Crystal  System  Method  Remark  Result
cyclo[CH(SiI)CHCHCHCH](ads) on RhSi(011) (Si-terminated, MnP prototype, b < a < c)  -  RPBE//rev-vdW-DF2  the same calculation in rev-vdW-DF2 missed its lab check  formation energy referenced to gas-phase HI, SiH4, CH4 and H2 5.20 eV
In-Ga-Zn oxide (amorphous, 2:2:1 metal atomic ratio)  Zn atom (neighbours O at 1.88, 2.01 and 2.14 Å; H at 1.61 Å; nearest metal In at 3.27 Å; 1.61 Å from the defect) at interstitial H (charge -1; as H on metal; nearest metals Zn at 1.6 Å, In at 2.1 Å, Ga at 2.7 Å, In at 2.8 Å and In at 3.3 Å)  DFT (r2SCAN)  such values missed their lab check; a learned potential made the glass; usually not the lowest form at this charge; includes a lasting rearrangement of the glass  ⁶⁷Zn NMR quadrupolar coupling parameter C_Q -26.7 MHz; ηQ 0.68